Computed values

Substitutional vanadium on the boron site in c-BN (charge -1, spin 3/2, about C3v symmetry, nucleus: B with 4 N at 1.50 to 1.59 Å, 2.57 Å from the atom with the most spin, mean of 3 alike) was studied in hybrid DFT (HSE06) (remark: in a test radical the isotropic part was over 25% off the all-electron value), where its isotropic component of the boron-11 hyperfine interaction equals 3.07 MHz and its axial part b of the boron-11 hyperfine tensor (where A∥ = a + 2b) equals 1.35 MHz.